Computed values

compound  symmetry  functional  quadrupole coupling size (Zn) [MHz]  highest NQR line (Zn) [MHz]  field gradient Vzz (In) [×10²¹ V/m²]  field gradient's asymmetry (In)  quadrupole coupling size (In) [MHz]  highest NQR line (In) [MHz]
BaPt2ZnIn  I-4m2  r²SCAN  3.88  1.16  -1.63  0.00  30.5  5.09